| Formula | Space group | Functional | Remark | Magnetic moment [μB per atom] |
|---|---|---|---|---|
| CdZn2Cl5 | C2/m, monoclinic | r2SCAN+rVV10 | - | 0.00 |
| AgCrTe2 | R-3m | r2SCAN+rVV10 | the magnetic order is undecided | 0.00 |
| Cs3SeS4 | C2/m, monoclinic | r2SCAN+rVV10 | - | 0.00 |
| Rb6BaCa4Zr3O14 | C2, monoclinic | HSEsol | - | 0.00 |
| AgFeO3 | Pnma, orthorhombic | r2SCAN+U | - | 0.00 |
| BaZnS2 | Pnma, orthorhombic | r2SCAN+rVV10 | - | 0.00 |
| orthorhombic MnCoSi | - | r2SCAN meta-GGA | - | 1.32 |
| Co5Pt4 | P4/mmm, tetragonal | r2SCAN meta-GGA | - | 1.30 |
| ZnGa6SnAs8 | F-43m | r2SCAN+rVV10 | - | 0.00 |
| BiBeO(PO4) | P21/c, monoclinic | r2SCAN meta-GGA | - | 0.00 |
| Cd5(SH)S4Cl | Pmn21 | HSE06+D3 | - | 0.00 |
| Zn7HfPO4N5 | Cc | r2SCAN meta-GGA | - | 0.00 |
| GaSb3O6 | P-1 | r2SCAN meta-GGA | - | 0.00 |
| Ti11IrO24 | P2, monoclinic | r2SCAN+U | - | 0.00 |
| Li2MgHfO4 | I-4m2, tetragonal | r2SCAN meta-GGA | - | 0.00 |
| Ta3VO | Cm | r2SCAN meta-GGA | - | 0.00 |
| TiFeOs2Al2 | P-3m1, trigonal | r2SCAN meta-GGA | - | 0.00 |
| spinel CdSc2Se4 | - | r2SCAN meta-GGA | - | 0.00 |
| K2Li2NbAlAs4 | C222, orthorhombic | r2SCAN meta-GGA | - | 0.00 |
| Co4Al5Si | C2/m, monoclinic | r2SCAN meta-GGA | - | 0.00 |
| La3MnW5ReO24 | P1 | HSEsol | the magnetic order is undecided | 0.15 |
| inverse spinel magnesium orthostannate | Imma, orthorhombic | HSE06 hybrid DFT | - | 0.00 |
| ScHf7N10 | P1 | r2SCAN meta-GGA | - | 0.00 |
| Na3InV2O8 | Pnnm | r2SCAN meta-GGA | - | 0.00 |
| ordered Sb2Te0.5Se2.5 | R-3m, rhombohedral | r2SCAN+rVV10 | - | 0.00 |
| Rb2K2OCl2 | I4/mmm | r2SCAN+rVV10 | - | 0.00 |
| IrAl | P213 | r2SCAN meta-GGA | - | 0.00 |
| NaLi2Ti6B14 | R-3m, rhombohedral | r2SCAN meta-GGA | - | 0.00 |
| Nd4Si4O5N6 | P213 | r2SCAN meta-GGA | 4f moments left out | 0.00 |
| Hf2Ta3C5 | C2/m, monoclinic | r2SCAN meta-GGA | - | 0.00 |
| Ag8InAl6TcF32 | P-1 | r2SCAN meta-GGA | the magnetic order is undecided | 0.04 |
| GaTaF6 | P42/mcm | r2SCAN+rVV10 | - | 0.00 |